{"compound": "Sc4N2Se3", "space_group": "C2/m", "system": "(010) surface, 7.3 Å film", "method": "r²SCAN+SOC", "remark": "doubtful: it includes the strain energy of another functional's geometry", "surface energy [J/m²]": 1.12}